Relaxed structures from a DFT study of a P vacancy near the interface of HfO2 on In-terminated InP(001)

They can include metastable forms and reference structures, such as a clean host or a free molecule. Learned potentials proposed many of the starting structures, and made any amorphous part.

A periodic cell (H2Hf40In48O91P39, charge -3), relaxed in HSE06:
220
Lattice="11.8136 0 0 0 11.8136 0 -0.8021 0.7051 27.9106" pbc="T T T"
O 1.33 1.667 0.201
In 9.167 5.632 0.225
In 11.682 8.816 0.306
In 5.233 9.399 0.352
In 8.677 0.18 0.666
In 11.557 3.155 0.847
In 2.714 0.197 1.21
P 7.21 4.47 1.443
P 1.301 4.901 1.736
P 4.105 7.544 1.65
P 9.943 7.579 1.678
P 6.859 10.677 1.805
P 4.28 1.998 1.874
P 1.058 10.385 2.029
P 10.029 1.675 2.163
In 11.459 6.167 3.236
In 6.152 6.307 3.173
In 2.684 3.45 3.316
In 2.717 8.921 3.334
In 5.538 0.276 3.394
In 8.445 3.248 3.352
In 7.915 8.87 3.38
In 11.468 0.109 3.556
P 1.242 1.745 4.728
P 4.308 4.843 4.662
P 9.838 10.372 4.691
P 7.049 1.716 4.845
P 9.866 4.818 4.783
P 1.139 7.562 4.797
P 4.206 10.42 4.819
In 6.131 8.827 6.025
In 11.452 3.241 6.128
In 8 6.315 6.085
In 8.579 0.161 6.21
In 5.527 3.236 6.217
In 2.744 6.148 6.2
In 11.387 9.029 6.205
In 2.648 11.962 6.193
P 1.166 4.676 7.62
P 9.901 7.501 7.612
P 4.229 7.67 7.628
P 4.074 1.694 7.665
P 10.066 1.671 7.66
P 1.112 10.515 7.665
P 7.125 10.534 7.723
P 7.01 4.588 7.784
In 8.548 3.101 9.125
In 2.584 3.187 9.1
In 11.457 6.127 9.071
In 2.638 9.034 9.085
In 5.59 12.016 9.054
In 5.526 6.113 9.169
In 8.598 9.026 9.151
In 11.499 11.99 9.172
P 4.11 10.566 10.54
P 7.067 1.603 10.602
P 1.144 1.728 10.628
P 10.034 4.606 10.574
P 1.118 7.583 10.614
P 7.088 7.555 10.637
P 3.985 4.669 10.668
P 10.091 10.434 10.698
In 5.519 3.106 11.936
In 5.583 9.089 11.982
In 8.53 11.891 12.039
In 2.667 12.053 11.992
In -0.273 3.26 12.107
In 8.566 6.029 12.073
In 2.483 6.136 12.189
In -0.321 8.916 12.266
P 9.993 1.673 13.413
P 6.981 4.528 13.42
P 4.092 7.718 13.511
P 1.313 10.551 13.501
P 4.149 1.661 13.574
P 7.035 10.472 13.569
P 9.99 7.333 13.725
P 0.945 4.77 13.778
In 2.834 3.445 14.743
In 11.349 11.861 14.686
In 8.297 2.889 14.806
In 5.608 6.144 14.755
In 8.41 8.878 14.984
In 5.768 12.11 15.024
In 2.983 9.404 15.056
O 10.179 10.187 15.176
O 3.998 5.078 15.597
In 11.031 6 15.754
O 7.195 1.502 15.914
O 9.478 4.287 15.853
O 7.062 7.171 15.876
O 4.478 10.65 16.015
H 2.177 8.926 16.497
O -0.382 7.934 16.725
O -0.205 11.821 16.749
O 2.533 3.081 16.8
Hf 10.718 9.854 17.046
O 0.981 5.648 17.13
O 8.618 9.037 17.143
Hf 3.138 5.112 17.431
O 5.066 1.156 17.635
O 7.01 3.614 17.708
Hf 8.943 4.073 17.755
O 6.821 11.239 17.793
O 9.11 2.032 17.9
O 10.283 5.727 17.86
O 3.012 7.113 17.855
Hf 7.197 7.413 17.855
O -0.041 2.804 17.958
Hf 4.84 10.865 17.954
Hf 7.101 1.518 18.152
Hf 0.991 7.55 18.22
Hf 3.402 2.025 18.256
O 5.83 8.816 18.267
O 0.614 9.544 18.324
O 9.758 11.11 18.32
Hf 10.922 1.066 18.384
O 4.409 3.864 18.353
O 5.491 6.326 18.387
O 2.937 11.791 18.425
Hf 0.091 4.543 18.785
O 7.87 5.606 18.891
Hf 8.103 10.184 19.048
O 2.061 4.83 19.205
Hf 6.006 4.567 19.442
Hf 4.257 7.669 19.433
O 8.516 7.976 19.389
O 3.988 9.779 19.534
O 9.941 4.158 19.574
O 0.449 11.883 19.613
Hf 1.875 10.436 19.684
O 6.304 2.587 19.847
O -0.21 6.83 19.834
O 2.143 8.182 19.947
O 7.716 12.274 19.895
Hf 9.532 6.313 19.979
O 3.095 2.468 20.166
O 10.403 1.478 20.503
O 4.154 5.634 20.51
O 6.804 9.816 20.643
O 9.485 10.146 20.622
O 5.01 12.107 20.691
O 0.323 4.059 20.767
Hf 2.326 4.303 21.179
O 0.554 9.892 21.337
Hf 10.965 11.465 21.27
Hf 6.761 1.41 21.419
O 4.855 8.007 21.38
Hf 10.247 3.283 21.454
O 6.512 5.015 21.461
Hf 4.979 10.217 21.454
O 2.845 11.086 21.501
O 9.321 5.229 21.7
Hf 1.026 7.794 21.749
Hf 3.396 1.259 21.787
O 8.252 2.749 22.032
Hf 8.21 9.909 22.158
O 1.997 2.681 22.321
Hf 5.026 6.129 22.341
O 1.837 5.97 22.374
O 5.026 2.099 22.536
O 8.205 7.997 22.534
O 6.725 11.413 22.617
O 0.445 12.255 22.616
O 9.698 11.185 22.86
O -0.426 7.732 22.96
O 2.317 8.762 22.977
O 3.956 4.52 23.055
O -0.593 3.324 23.18
Hf 7.894 4.629 23.168
Hf 1.636 10.683 23.282
O 4.658 10.166 23.438
O 2.727 0.74 23.753
O 6.536 6.056 23.845
Hf 0.768 2.068 23.921
O 4.04 6.797 24.124
O 6.604 3.269 24.329
O 9.109 5.961 24.312
O 8.029 9.858 24.297
O -0.039 10.026 24.328
Hf 4.647 3.023 24.438
Hf 2.227 5.687 24.456
Hf 8.056 7.756 24.519
O 9.009 3.482 24.567
Hf 6.241 10.914 24.647
O 2.216 3.602 24.683
O 10.86 0.891 24.764
O 0.179 5.912 24.828
O 6.004 8.445 24.803
Hf 3.757 8.791 24.839
Hf 9.89 10.805 24.85
O 5.205 0.904 24.928
Hf -0.093 8.053 24.952
O 2.478 10.37 25.123
O 7.974 12.066 25.221
Hf 10.426 4.702 25.269
O 1.971 7.617 25.288
O 9.805 8.592 25.386
Hf 7.891 2.165 25.616
Hf 5.519 6.535 25.73
O -0.041 3.227 25.794
Hf 3.392 12.097 25.798
O 1.44 1.238 25.907
O 4.966 4.601 25.923
O 4.832 10.441 26.139
O 3.73 2.391 26.392
O 7.382 6.844 26.385
O 4.183 7.715 26.625
Hf -0.604 1.214 26.661
Hf 1.867 3.278 26.674
O 2.205 5.251 26.68
O 10.662 11.083 26.795
O 9.46 2.092 26.931
O 0.212 8.226 27.08
O 9.855 5.073 27.177
O 6.751 2.238 27.25
In 1.996 7.179 27.598
In 5.175 3.467 27.836
O 3.073 11.659 27.752
H 8.596 11.269 27.907

A periodic cell (H2Hf40In48O91P39, charge +2, net moment 1 μB), relaxed in HSE06:
220
Lattice="11.8136 0 0 0 11.8136 0 -0.8021 0.7051 27.9106" pbc="T T T"
In 9.149 5.541 0.1
O 1.313 1.606 0.239
In 0.006 8.796 0.247
In 5.261 9.296 0.199
In 8.737 0.514 0.666
In 11.66 3.232 0.754
In 2.751 0.168 1.13
H 10.028 10.633 1.346
P 7.186 4.517 1.483
P 10.159 7.4 1.573
P 4.082 7.569 1.611
P 7.009 10.645 1.568
P 1.436 4.908 1.709
P 4.344 1.936 1.851
P 1.122 10.366 2.012
P 10.149 1.854 2.213
In 9.084 9.514 2.491
In 5.787 6.164 2.97
In 5.718 0.256 3.246
In 2.749 3.394 3.247
In 11.64 6.119 3.235
In 2.74 8.916 3.312
In 8.441 3.294 3.35
In 11.579 0.174 3.469
P 1.323 1.759 4.708
P 10.063 4.701 4.73
P 4.31 4.795 4.684
P 9.993 10.448 4.717
P 4.177 10.561 4.684
P 7.102 1.701 4.795
P 1.215 7.561 4.798
In 2.688 0.244 6.219
In 8.602 0.192 6.181
In 11.558 3.136 6.181
In 5.59 3.196 6.185
In 2.722 6.089 6.2
In 11.548 9.066 6.193
In 8.82 5.88 6.526
In 5.373 9.309 6.484
P 1.195 4.646 7.646
P 10.087 1.637 7.663
P 4.153 1.724 7.679
P 7.05 4.61 7.748
P 10.082 7.646 7.728
P 7.175 10.524 7.703
P 1.188 10.561 7.666
P 4.118 7.563 7.754
In 2.637 3.183 9.146
In 5.634 12.042 9.111
In 8.599 3.086 9.163
In -0.248 6.105 9.181
In 2.595 9.075 9.209
In 11.53 11.986 9.214
In 5.611 6.117 9.265
In 8.587 9.032 9.261
P 7.111 1.619 10.611
P 1.175 1.726 10.622
P 10.059 4.607 10.578
P 4.15 10.577 10.55
P 4.035 4.675 10.666
P 1.138 7.6 10.686
P 7.118 7.558 10.695
P 10.115 10.445 10.714
In 5.542 3.103 11.975
In 5.59 9.103 12.043
In 2.682 12.058 12.02
In -0.235 3.255 12.126
In 8.597 6.002 12.133
In 8.569 11.907 12.092
In 2.533 6.134 12.238
In -0.33 8.926 12.352
P 10.018 1.698 13.427
P 6.993 4.526 13.441
P 4.111 7.717 13.533
P 1.315 10.563 13.504
P 4.164 1.657 13.567
P 7.047 10.495 13.576
P 9.989 7.333 13.748
P 0.965 4.78 13.756
In 2.832 3.434 14.732
In 11.352 11.87 14.71
In 8.315 2.895 14.839
In 5.603 6.125 14.798
In 8.393 8.881 15.004
In 2.966 9.396 15.069
In 5.757 12.111 15.056
O 10.181 10.182 15.155
O 3.968 5.077 15.59
In 10.971 6.009 15.806
O 7.192 1.51 15.906
O 9.466 4.319 15.883
O 7.064 7.168 15.876
O 4.454 10.647 15.991
H 2.132 8.922 16.489
O -0.435 7.933 16.733
O 2.482 3.069 16.771
O -0.228 11.831 16.759
Hf 10.689 9.866 17.047
O 0.902 5.636 17.129
O 8.586 9.051 17.141
Hf 3.065 5.098 17.413
O 5.022 1.156 17.594
O 6.958 3.625 17.696
Hf 8.888 4.089 17.783
O 2.949 7.098 17.845
O 6.777 11.246 17.768
O 9.067 2.05 17.901
O 10.222 5.753 17.926
Hf 7.153 7.41 17.864
Hf 4.799 10.859 17.937
O -0.079 2.812 17.968
Hf 7.06 1.525 18.133
Hf 3.355 2.016 18.228
Hf 0.934 7.543 18.229
O 5.776 8.815 18.241
O 4.345 3.862 18.336
O 0.571 9.541 18.319
O 9.716 11.127 18.304
Hf 10.878 1.079 18.387
O 5.446 6.325 18.379
O 2.897 11.784 18.415
Hf 0.025 4.54 18.806
O 7.811 5.604 18.925
Hf 8.065 10.193 19.014
O 1.996 4.832 19.201
Hf 5.942 4.556 19.426
Hf 4.207 7.667 19.403
O 8.466 7.982 19.384
O 3.947 9.776 19.525
O 9.882 4.142 19.601
O 0.4 11.882 19.619
Hf 1.83 10.439 19.667
O 6.255 2.578 19.834
O -0.253 6.853 19.88
O 2.101 8.186 19.938
O 7.675 12.269 19.876
Hf 9.468 6.326 20.006
O 3.039 2.465 20.149
O 10.356 1.483 20.52
O 4.103 5.605 20.501
O 6.764 9.812 20.62
O 9.453 10.145 20.597
O 4.963 12.1 20.678
O 0.263 4.049 20.795
Hf 2.274 4.278 21.154
O 0.503 9.884 21.349
Hf 10.912 11.46 21.256
Hf 6.716 1.385 21.386
O 4.819 7.988 21.359
Hf 4.935 10.206 21.414
Hf 10.199 3.284 21.465
O 6.447 4.979 21.472
O 2.784 11.083 21.492
O 9.254 5.197 21.72
Hf 0.949 7.785 21.697
Hf 3.33 1.244 21.75
O 8.197 2.723 22.055
Hf 8.181 9.875 22.113
O 1.918 2.656 22.314
O 1.785 5.97 22.344
Hf 4.972 6.125 22.301
O 4.951 2.084 22.524
O 8.198 7.951 22.484
O 6.701 11.392 22.61
O 0.389 12.246 22.633
O -0.49 7.7 22.941
O 9.652 11.162 22.857
O 2.268 8.75 22.963
O 3.852 4.521 23.066
Hf 7.806 4.58 23.142
O 11.127 3.368 23.287
Hf 1.58 10.663 23.261
O 4.587 10.179 23.4
O 2.703 0.755 23.762
O 6.49 6.061 23.831
Hf 0.708 2.027 23.916
O 4.005 6.787 24.093
O 6.477 3.277 24.297
O 9.046 5.891 24.301
O 8.014 9.8 24.253
O -0.087 9.992 24.34
Hf 4.538 2.987 24.369
Hf 2.188 5.649 24.361
Hf 8.03 7.706 24.456
O 8.875 3.385 24.642
Hf 6.227 10.839 24.597
O 2.095 3.571 24.672
Hf 3.693 8.79 24.734
O 10.794 0.857 24.791
O 0.149 5.856 24.8
O 5.96 8.465 24.764
Hf 9.842 10.744 24.829
Hf -0.138 7.997 24.899
O 5.234 0.91 24.959
Hf 10.399 4.608 25.122
O 2.43 10.355 25.108
O 1.941 7.559 25.224
O 7.895 11.96 25.304
O 9.773 8.521 25.384
Hf 7.671 2.091 25.547
Hf 5.465 6.548 25.668
Hf 3.377 12.077 25.753
O 1.378 1.187 25.919
O -0.165 3.171 25.907
O 4.891 4.634 25.93
O 4.794 10.42 26.077
O 3.663 2.377 26.369
O 7.314 6.854 26.37
Hf 1.796 3.245 26.646
O 4.124 7.753 26.616
Hf -0.682 1.157 26.669
O 2.187 5.191 26.717
O 10.527 11.036 26.837
O 9.255 1.827 27
O 9.829 5.009 27.134
O 0.28 8.19 27.05
O 6.691 2.407 27.274
In 2.071 7.16 27.445
O 3.126 11.608 27.738
In 5.039 3.543 27.762

A periodic cell (H4Hf80In96O182P79, charge +1), relaxed in HSE06:
441
Lattice="11.8136 11.8136 0 -11.8136 11.8136 0 -0.8021 0.7051 27.9106" pbc="T T T"
H 9.415 10.477 0.048
In -2.646 17.384 0.146
O 1.338 1.624 0.227
In -2.676 5.601 0.186
In -0.098 8.828 0.242
O 1.344 13.435 0.22
In -0.109 20.632 0.243
In -6.534 9.333 0.275
In 5.253 9.356 0.267
H -2.203 10.507 0.294
In -3.039 12.014 0.622
In 8.704 11.951 0.626
In -0.26 14.946 0.733
In -0.272 3.107 0.774
In -9.095 11.975 1.159
In 2.723 11.976 1.151
P -4.614 16.33 1.499
P 7.175 16.298 1.524
P -1.747 7.493 1.646
P 4.072 7.566 1.622
P -1.78 19.285 1.622
P 4.038 19.379 1.619
P 1.33 4.834 1.678
P 1.335 16.645 1.681
P 6.916 10.511 1.833
P -4.86 10.568 1.777
P -7.482 13.73 1.874
P 4.324 13.723 1.887
P 1.069 10.363 2.006
P 1.054 22.166 2
P 10.009 13.467 2.143
P -1.767 13.537 2.159
In 5.97 6.352 2.974
In 5.656 17.878 2.982
In 8.172 8.643 3.096
In -3.326 9.001 3.089
In 2.726 3.404 3.233
In -0.259 6.07 3.216
In 2.654 15.155 3.241
In -0.244 17.926 3.189
In 2.665 8.875 3.308
In -6.207 12.019 3.337
In 5.622 12.037 3.35
In -3.41 15.016 3.335
In 2.675 20.728 3.328
In 8.442 15.006 3.355
In -0.317 11.941 3.462
In 11.433 11.869 3.472
P 4.358 4.864 4.617
P -4.758 7.512 4.602
P 1.245 1.696 4.666
P -1.795 4.65 4.728
P 9.797 10.255 4.656
P -1.871 10.412 4.725
P 4.056 10.529 4.74
P 1.245 13.522 4.712
P -1.791 16.466 4.701
P 4.211 16.532 4.685
P 1.144 7.521 4.793
P -7.72 10.511 4.75
P -4.757 13.479 4.828
P 7.058 13.48 4.843
P 1.147 19.338 4.792
In -0.299 3.113 6.142
In -6.199 8.999 6.141
In -3.294 6.105 6.176
In 2.705 6.068 6.157
In -0.344 9.022 6.218
In -3.258 11.947 6.217
In 8.584 11.924 6.161
In -9.188 12.022 6.204
In -0.301 14.929 6.179
In -6.27 15.022 6.155
In 5.567 15.009 6.218
In 2.691 17.908 6.211
In -0.354 20.864 6.166
In 2.602 12.037 6.256
In 5.307 9.315 6.518
In -3.013 17.659 6.503
P 1.178 4.615 7.61
P 10.054 13.413 7.638
P -7.708 13.529 7.647
P 1.16 16.437 7.643
P -1.813 7.55 7.673
P -4.728 10.456 7.657
P 1.124 10.526 7.692
P 7.129 10.505 7.728
P -1.765 13.432 7.671
P 4.102 13.519 7.686
P -4.796 16.415 7.742
P 7.06 16.447 7.697
P -1.767 19.417 7.738
P 4.131 19.395 7.69
P 1.123 22.343 7.654
P 4.075 7.538 7.761
In -6.216 11.993 9.034
In 2.608 3.166 9.124
In -0.31 6.076 9.107
In 5.597 12.042 9.118
In 8.564 14.915 9.087
In 2.607 20.865 9.13
In -3.254 9.007 9.177
In 2.553 9.054 9.213
In -0.328 11.971 9.225
In -3.253 14.883 9.157
In 2.605 14.988 9.152
In -0.269 17.895 9.183
In 5.577 17.911 9.191
In -0.317 23.785 9.195
In 5.582 6.102 9.262
In -3.262 20.815 9.257
P -7.695 10.563 10.526
P -1.777 4.58 10.555
P 4.117 10.561 10.556
P -4.755 13.399 10.577
P 7.097 13.439 10.589
P -10.664 13.523 10.616
P 1.145 13.525 10.634
P -1.782 16.401 10.582
P 4.005 4.656 10.666
P -4.722 7.539 10.652
P 1.092 7.555 10.66
P -1.744 10.411 10.695
P 4.016 16.485 10.659
P -4.725 19.351 10.709
P 1.136 19.409 10.657
P -1.727 22.24 10.706
In -6.234 9.088 11.998
In 5.569 9.098 12.044
In -9.144 12.042 12.001
In 2.663 12.05 12.025
In -6.291 14.896 11.958
In 5.529 14.917 11.958
In -0.261 3.246 12.11
In -3.232 6.003 12.089
In -3.28 11.891 12.055
In 8.546 11.907 12.064
In -0.261 15.058 12.132
In -3.226 17.805 12.135
In 2.502 6.126 12.225
In 2.517 17.947 12.22
In -0.35 8.908 12.316
In -0.33 20.729 12.319
P -1.826 13.489 13.413
P 10.001 13.498 13.419
P -4.835 16.322 13.432
P 6.991 16.336 13.425
P -7.711 7.716 13.519
P 4.087 7.708 13.534
P -10.504 10.548 13.501
P 1.3 10.537 13.501
P -4.782 10.475 13.561
P 7.041 10.49 13.572
P -7.667 13.458 13.568
P 4.154 13.47 13.569
P -1.833 7.319 13.734
P -1.821 19.144 13.743
P 0.945 4.765 13.762
P 0.951 16.592 13.762
In -0.475 11.859 14.691
In -8.987 15.245 14.739
In 2.831 15.256 14.739
In -0.464 23.679 14.697
In -3.508 14.701 14.836
In 8.31 14.711 14.831
In -6.206 17.942 14.782
In 5.612 17.948 14.773
In -3.417 8.876 14.994
In -6.049 12.106 15.038
In 5.764 12.119 15.046
In -3.411 20.698 14.999
In -8.836 9.396 15.065
In 2.969 9.401 15.074
O -1.639 10.176 15.16
O -1.629 21.994 15.162
O 3.979 5.073 15.584
O 3.984 16.895 15.585
In -0.813 6.008 15.788
In -0.809 17.822 15.792
O -2.341 4.31 15.871
O -4.752 7.172 15.876
O -4.62 13.313 15.911
O 7.199 13.323 15.911
O -2.342 16.12 15.867
O -4.75 18.985 15.873
O -7.343 10.646 16
O 4.471 10.65 15.995
H 2.162 8.947 16.517
H 2.155 20.74 16.493
O -0.403 7.938 16.723
O -0.223 11.828 16.744
O -0.406 19.752 16.731
O -0.217 23.645 16.75
O -9.304 14.888 16.785
O 2.513 14.895 16.784
Hf -1.111 9.861 17.045
Hf -1.104 21.679 17.048
O 0.943 5.647 17.124
O -3.211 9.045 17.14
O 0.946 17.463 17.125
O -3.21 20.861 17.141
Hf 3.105 5.108 17.418
Hf 3.113 16.926 17.42
O -6.765 12.97 17.614
O 5.05 12.973 17.608
O -4.825 15.435 17.702
O 6.989 15.438 17.706
Hf -2.894 4.085 17.776
O 2.985 7.108 17.848
O -5.011 11.244 17.787
O 6.803 11.247 17.786
Hf -2.894 15.897 17.773
O -1.559 5.748 17.896
Hf -4.636 7.415 17.862
Hf -6.989 10.863 17.943
Hf 4.825 10.864 17.94
O -2.724 13.856 17.898
O 9.09 13.858 17.903
O -1.557 17.557 17.893
O 2.987 18.926 17.852
Hf -4.635 19.23 17.86
O -0.07 2.82 17.954
O -0.066 14.631 17.952
Hf -4.731 13.337 18.147
Hf 7.084 13.341 18.149
Hf 0.967 7.553 18.222
Hf -8.428 13.838 18.243
Hf 3.387 13.84 18.24
Hf 0.969 19.367 18.225
O -6.008 8.818 18.258
O 5.804 8.819 18.252
O 0.591 9.548 18.322
O -2.072 11.12 18.315
O 9.743 11.122 18.314
O -7.43 15.682 18.34
O 4.385 15.683 18.342
O 0.6 21.363 18.32
Hf -0.912 1.081 18.384
O -6.343 6.329 18.389
O -8.889 11.791 18.42
O 2.925 11.793 18.415
Hf -0.912 12.893 18.378
O -6.341 18.144 18.388
Hf 0.061 4.548 18.794
Hf 0.063 16.36 18.792
O -3.97 5.611 18.914
O -3.968 17.423 18.909
Hf -3.725 10.191 19.036
Hf 8.09 10.194 19.036
O 2.034 4.833 19.194
O 2.034 16.651 19.195
Hf -7.576 7.677 19.421
Hf 4.237 7.676 19.417
O -3.321 7.986 19.39
Hf -5.836 16.38 19.436
Hf 5.979 16.382 19.442
O -3.32 19.799 19.388
O -7.838 9.786 19.534
O 3.975 9.787 19.53
O -1.897 4.163 19.596
O -11.385 11.89 19.612
O 0.427 11.891 19.607
O -1.896 15.972 19.593
Hf -9.955 10.447 19.675
Hf 1.857 10.449 19.67
O -5.531 14.402 19.843
O 6.284 14.404 19.845
O -0.223 6.849 19.858
O 2.129 8.194 19.938
O -4.11 12.278 19.891
O 7.705 12.281 19.891
O -0.225 18.661 19.856
O 2.129 20.006 19.944
Hf -2.306 6.328 19.994
Hf -2.307 18.14 19.991
O -8.736 14.285 20.16
O 3.076 14.287 20.157
O -1.425 1.494 20.513
O 4.133 5.614 20.514
O -1.426 13.31 20.51
O 4.137 17.424 20.52
O -5.026 9.824 20.64
O 6.788 9.825 20.636
O -2.339 10.149 20.615
O -2.339 21.966 20.615
O -6.816 12.115 20.699
O 4.999 12.118 20.698
O 0.305 4.058 20.776
O 0.303 15.872 20.777
Hf 2.309 4.297 21.156
Hf 2.309 16.115 21.154
O 0.538 9.9 21.342
Hf -0.871 11.476 21.254
O 0.539 21.712 21.345
Hf -0.867 23.288 21.259
O -6.974 8.001 21.374
O 4.839 8.001 21.369
Hf -6.854 10.219 21.437
Hf 4.96 10.22 21.431
Hf -5.062 13.222 21.408
Hf 6.756 13.226 21.41
Hf -1.578 3.297 21.468
O -8.989 11.095 21.497
O 2.823 11.101 21.488
Hf -1.581 15.113 21.464
O -5.327 16.821 21.473
O 6.493 16.825 21.48
O -2.512 5.232 21.722
Hf 0.999 7.801 21.718
O -2.518 17.041 21.715
Hf 0.999 19.617 21.722
Hf -8.434 13.077 21.776
Hf 3.384 13.081 21.771
O -3.581 14.567 22.041
O 8.235 14.571 22.048
Hf -3.615 9.908 22.14
Hf 8.198 9.909 22.14
O -9.837 14.498 22.321
O 1.977 14.502 22.318
Hf -6.809 17.947 22.326
Hf 5.011 17.948 22.331
O 1.824 5.978 22.355
O 1.831 17.794 22.355
O -3.616 7.992 22.53
O -6.81 13.923 22.543
O 5.007 13.932 22.541
O -3.62 19.807 22.525
O -5.089 11.421 22.626
O 6.727 11.422 22.619
O -11.386 12.266 22.618
O 0.423 12.271 22.612
O -2.137 11.2 22.851
O 9.681 11.191 22.855
O -0.453 19.539 22.948
O -0.447 7.724 22.95
O 2.308 8.767 22.964
O 2.3 20.578 22.977
O -7.892 16.349 23.092
O 3.93 16.354 23.105
O -0.613 3.373 23.234
Hf -3.946 4.626 23.161
O -0.619 15.208 23.246
Hf -3.96 16.432 23.154
Hf -10.196 10.688 23.268
Hf 1.616 10.687 23.255
O -7.178 10.179 23.427
O 4.639 10.185 23.421
O 2.714 12.563 23.746
O -9.093 12.563 23.759
Hf 0.753 2.068 23.908
O -5.294 6.066 23.86
Hf 0.755 13.881 23.902
O -5.302 17.875 23.852
O 4.025 6.8 24.123
O 4.033 18.622 24.129
O -2.728 5.956 24.328
O -3.779 9.857 24.287
O 8.026 9.856 24.291
O -0.058 10.022 24.312
O -5.252 15.087 24.35
O -2.734 17.761 24.31
O -0.057 21.836 24.324
Hf 2.214 5.673 24.395
Hf -7.197 14.822 24.418
Hf 4.634 14.827 24.421
O 6.576 15.09 24.361
Hf 2.223 17.491 24.396
Hf -3.769 7.757 24.505
Hf -3.774 19.566 24.498
O -2.837 3.459 24.586
Hf -5.57 10.9 24.628
Hf 6.242 10.911 24.622
O -2.852 15.258 24.578
O 2.177 3.594 24.685
O 2.169 15.413 24.68
O -0.978 0.902 24.761
O 0.172 5.9 24.821
O -5.819 8.47 24.803
O 5.983 8.461 24.792
Hf -8.076 8.808 24.79
Hf 3.738 8.805 24.776
Hf -1.93 10.799 24.822
O -0.984 12.723 24.753
O 0.184 17.716 24.803
Hf -1.935 22.613 24.827
Hf -0.111 8.042 24.916
O -6.61 12.722 24.945
O 5.196 12.726 24.932
Hf -0.114 19.855 24.914
O -9.353 10.372 25.12
O 2.462 10.37 25.107
Hf -1.396 4.685 25.218
Hf -1.38 16.481 25.154
O 1.957 7.606 25.253
O -3.867 12.043 25.295
O 7.952 12.065 25.253
O 1.96 19.422 25.268
O -2.013 8.581 25.403
O -2.017 20.391 25.395
Hf -3.981 13.973 25.619
Hf 7.854 13.979 25.632
Hf -6.318 6.548 25.713
Hf -6.324 18.359 25.707
Hf -8.427 12.094 25.783
Hf 3.382 12.095 25.762
O -0.079 3.231 25.862
O -10.387 13.045 25.915
O 1.424 13.049 25.894
O -0.084 15.041 25.865
O -6.835 16.426 25.985
O 4.987 16.429 25.994
O -6.987 10.442 26.123
O 4.827 10.448 26.116
O -4.471 6.87 26.409
O -8.104 14.205 26.407
O 3.71 14.21 26.403
O -4.472 18.678 26.393
Hf -0.615 1.205 26.645
O -7.654 7.755 26.642
O 4.149 7.751 26.632
Hf -0.613 13.018 26.636
O 2.225 5.24 26.684
Hf -9.968 15.096 26.663
Hf 1.847 15.098 26.655
O 2.227 17.054 26.687
O -1.138 11.075 26.771
O -1.159 22.892 26.788
O -2.402 13.838 26.976
O 9.426 13.865 26.976
O 0.246 8.214 27.083
O -1.988 16.849 27.124
O 0.225 20.014 27.083
O -2.01 5.048 27.177
O -5.062 14.082 27.32
O 6.738 14.05 27.322
In 2.053 7.187 27.478
In 2.041 19.001 27.479
O 3.098 11.625 27.739
O -8.699 11.612 27.764
In -6.68 15.288 27.819
In 5.134 15.277 27.821
